- reaction VCl3(NiPr2)(g) → VCl2(NiPr2)(g) + Cl(g): PBE0-D3(BJ)//ωB97X-D3(BJ) (remark: not checked against measurements) bond dissociation energy D_0 3.28 eV
- bare Ir(111) substrate, ordered monolayer of the phosphonic acid C12H27O3P (R-PO(OH)2 → RPO3* + H2, R = dodecyl), surface density 4.49 molecules per nm², 2 in each cell: r²SCAN+rVV10 on rev-vdW-DF2 geometries (remark: not checked against measurements; a thicker slab probably binds a little more strongly) average reaction energy per adsorbate (uncoated surface and gas as reference, negative = favourable) -2.12 eV
- (101)-oriented alpha-cristobalite SiO2 with 4.9 Q3 Si-OH surface sites per nm², band of the torsion of OH bonded to Si (mixed with the bend of OH bonded to Ta; the higher in wavenumber of 2 such; one mode per cell) at the reacting site before the step Ta-O-H* + HfCl4 → Ta-O-HfCl3* + HCl (earlier: TaCl5 binds at O-H and loses Cl as HCl, then H2O replaces the grafted group's Cl with OH, releasing HCl (four times)), cell covering 1.6 square nanometres: rev-vdW-DF2 (remark: not checked against measurements) infrared band strength per cell for out-of-plane polarisation 27 km/mol
- orthorhombic Si2CN4 (Aea2), lanthanum dopant on a carbon site (La_C): hybrid DFT (HSE06) closest lanthanum–nitrogen distance, charge state 0 2.12 angstrom, La dopant offset from the lattice site at q = 0 1.83 angstrom, closest lanthanum–nitrogen distance, charge state -1 2.06 angstrom, La dopant offset from the lattice site at q = -1 1.73 angstrom, closest lanthanum–nitrogen distance, charge state -2 2.11 angstrom, La dopant offset from the lattice site at q = -2 1.83 angstrom
- tetragonal MoSi2 (I4/mmm), chemical (antisite) disorder, order parameter η = 0.90 (η = 1 ordered, η = 0 random), parallel initial spins, ions fixed at their sites, isotropic average over directions: LDA + Kubo-Greenwood on PBEsol geometries (remark: not checked against measurements; the true value may be far higher, owing to localization; the host has few or slow carriers, so it may be off severalfold; relaxed without spin) spin-resolved residual resistivity for spin aligned with the starting magnetization 840 micro-ohm cm, single-spin-channel residual resistivity ρ0 (spin antiparallel to the initial magnetisation) 840 micro-ohm cm
- bilayer of ZrSSe (S-Zr-Se from the bottom) in AbC CaB stacking, sites labeled bottom to top, uppercase for anions and lowercase for cations: rev-vdW-DF2 (remark: not checked against measurements; sensitive to the choice of valence shells) E − E(AbC AbC) 82.51 meV per unit cell, distance from the top atomic plane of the lower layer to the bottom atomic plane of the upper layer 3.522 angstrom
- step Si(CH3)3* → Si(CH3)2* + CH3* on the (001) surface of η2-CuAl (b < c < a) with Al/Cu termination: rev-vdW-DF2 length of the breaking Si-C bond in the transition state 2.83 angstrom, absolute value of the transition-state imaginary frequency, frozen slab 78 cm^-1, net adsorbate charge at the transition state from Bader analysis -0.47 e, E_ZPE(TS) − E_ZPE(IS) -0.05 eV
- Mo(CH2CHCH2)Cp(CO)2 adsorbed on Mo(110) precovered with 11.4 O per nm², 1.75 nm² cell: r²SCAN+rVV10//rev-vdW-DF2 (remark: the same calculation in rev-vdW-DF2 missed its lab check on clean surfaces; the layer rearranges into a higher form than its reference, and a lower one may exist; the layer has a lower arrangement that the search missed) E_ads (negative if bound) -2.12 eV
- amorphous In-Zn oxide (In:Zn = 5:1), O atom (bonded to 3 In; 3.46 Å from the defect) at an O vacancy (charge +2; the missing O was bonded to 3 In; nearest metals In at 2.3 Å, In at 2.5 Å, In at 3.0 Å, In at 3.6 Å and In at 3.7 Å): LAK on r²SCAN geometries (remark: such values missed their lab check; a learned potential made the glass; includes a lasting rearrangement of the glass) nuclear quadrupole coupling constant C_Q of ¹⁷O -3.60 MHz
- SiH2Cl2/Au(111), clean surface, coverage 0.86 × 10¹⁴ cm⁻², molecular state: vdW-DF2 (remark: the same calculation in r2SCAN+rVV10 missed its lab check; the real surface's reconstruction is left out) adsorption energy E_ads (negative = exothermic) -0.36 eV
- uncovered (110) surface of TiO2 with the rutile structure, ordered monolayer of the carboxylic acid C12H24O2 (R-COOH → RCOO* + H*, R = undecyl, H* on a surface anion), surface density 5.23 molecules per nm², 2 in each cell: optB88-vdW on rev-vdW-DF2 geometries (remark: not checked against measurements; sensitive to the slab's thickness; not every molecule is bonded to the surface; protons moved, so the layer isn't quite the equation's product) average reaction energy per adsorbate (uncoated surface and gas as reference, negative = favourable) -2.67 eV
- the gas-phase protolysis SnCl4 + (CH3)2NNH2 → Sn(CH3N(CH3)NH)Cl3 + HCl: CCSD(T)//ωB97X-D3(BJ) (remark: the same calculation in ωB97M-V missed its lab check on activation energies; the saddle lies below the separated products; its basis overbinds saddles with such heavy atoms, so the barrier is probably too low) enthalpy of activation at 298 K (singlet pathway, from separated reactants) 45.1 kJ/mol
- wurtzite AlN with 8.33% Si on the cation sublattice and 8.33% C on the anion sublattice, σ = 0, Al44Si4C4N44 SQS (one configuration), lowest path found for P reversal of 48 f.u., no constraint on the path: r²SCAN+rVV10 (remark: not checked against measurements) ferroelectric switching energy barrier 97.1 meV per formula unit
- cubic C (Fd-3m), substitutional cobalt (Co_C), charge -1, spin 1, about C3v symmetry, nucleus: C with 4 C at 1.51 to 1.55 Å, 2.6 Å from the atom with the most spin, mean of 3 alike: hybrid DFT (HSE06) A_iso(¹³C) 5.74 MHz, ¹³C anisotropic hyperfine parameter b (A∥ = a + 2b) 0.99 MHz, Voronoi spin population of the atom 0.012 electrons, l = 0 projected spin population in the atom's PAW sphere 0.002 electrons, Np↑ − Np↓ in the atom's PAW sphere 0.006 electrons
- InAs (F-43m) with Hf on 3.12% of the In sites (5.6×10²⁰ cm⁻³), periodic array of neutral dopants, at the undoped r2SCAN+rVV10 lattice, no spin-orbit coupling: DFT (r2SCAN) (remark: not checked against measurements; the sampled k-points may miss some valleys; dopant states pin the Fermi level, so the carrier count is an estimate) Fermi energy measured from the bottom of the conduction band 1.139 eV
- amorphous phase of In-Ga-Zn-O with 2:3:1 cation stoichiometry, Ga atom (bonded to 4 O; 3.93 Å from the defect) at an O vacancy (charge 0; the missing O was bonded to 2 Ga and 1 Zn; nearest metals Ga at 0.9 Å, Ga at 2.0 Å, Zn at 2.2 Å, Zn at 2.9 Å and Ga at 3.2 Å): HSE06 on r²SCAN geometries (remark: such values missed their lab check; a learned potential made the glass; includes a lasting rearrangement of the glass) ⁷¹Ga quadrupolar coupling constant C_Q 13.7 MHz
- decomposition of adsorbed SiI2CH2CHCH2 to adsorbed CH2CHCH2 and adsorbed SiI2 on Co/Si-terminated CoSi2(110): rev-vdW-DF2 (remark: this method missed its lab check; no saddle, and the path may rise further) peak energy of the proposed reaction pathway with respect to the adsorbed reactant 1.08 eV
- abstraction reaction Cu(iPr-amd) + Cl -> Cu(CH3CH(CH3)NC(CH3)NC(CH3)CH3) + HCl (gas phase), iPr-amd: N,N'-diisopropylacetamidinate: ωB97X-D3(BJ) entropy change of the reaction at 298 K and 1 bar 24.1 J/(mol K)
- thermal ALD sequence Ni(PF3)4 → Si2Cl6 → H2 for NiSi on NiSi(010) with mixed Ni/Si termination, axes b < a < c, doses: 10 Pa for 2 s then 100 Pa for 10 s then 100 Pa for 10 s, with 5 s purges: a mean-field microkinetic model on rev-vdW-DF2 (worse than guessing on published processes) (remark: this model missed its lab check; no growth of NiSi; that may be false, as this functional puts deposition too far uphill) net GPC (Ni, 400 °C) 0.00 atoms/nm², net GPC (Si, 400 °C) 0.00 atoms/nm²
- rocksalt MgO/ZnO (110) superlattice, 3 and 1 cation planes in turn, stress-free, space group Pmmm, pseudocubic axes a ≤ b: PBEsol on r²SCAN+rVV10 geometries (remark: not checked against measurements) average Born effective charge of Mg along the a axis 2.02 e, mean Born effective charge Z*bb of Mg 2.02 e, average Born effective charge of Mg along the c axis 1.98 e, average Born effective charge of Zn along the a axis 2.18 e, mean Born effective charge Z*bb of Zn 2.18 e, average Born effective charge of Zn along the c axis 2.35 e
- w-Al0.67Sc0.33N(0001) capacitor (Pt(111) electrodes, shorted, V = 0), 8-cation-plane film, zigzag-chain ordered alloy, fcc Pt electrodes strained in-plane to match the film, sharp interfaces, single domain, W monolayer in place of the interfacial Pt plane of the top electrode, P directed away from the top interface: LDA on r²SCAN+rVV10 geometries (remark: not checked against measurements) Ez in the film (+z along the out-of-plane polarization) 8.2 MV/cm
- regular Al-Sn bond near the interface of amorphous Al2O3 on SnO(001), 0.7 Å into the SnO from interface 1, total charge 0, reaction: Al-Sn + HCl → Al-Cl + H-Sn: HISS (remark: one path at one site in one model; not checked against measurements) forward energy barrier 1.26 eV, barrier height for the reverse reaction 0.84 eV, ΔE_rxn 0.42 eV
- NbSi2 (P6222), free-standing 1.13 nm thick (10-11) film, 29 atomic layers, both faces Si-terminated and cut 0.67 Å above the next Si layer: RPBE on rescaled r²SCAN geometries (remark: this method missed its lab check on elements' work functions; partly reconstructed from the ideal cut) work function Φ 4.83 eV
- a-In-Zn-O (cation ratio In:Zn = 1:1), Zn atom (bonded to 4 O; 2.75 Å from the defect) at an O vacancy holding two H (charge +2; as one H on metal and a hydroxyl; the missing O was bonded to 3 In; nearest metals In at 1.9 Å, In at 2.3 Å, In at 2.7 Å, Zn at 3.3 Å and Zn at 3.4 Å): DFT (r2SCAN) (remark: not checked against measurements; a learned potential made the glass; includes a lasting rearrangement of the glass; without the cell's charged background, about 0.2 eV higher per unit of positive charge; with the core hole its sign may differ) initial-state zinc 1s core-electron binding energy minus its mean value in the film without defects 0.19 eV, initial-state Zn 1s core-level binding energy shift relative to the same atom in the defect-free structure -0.06 eV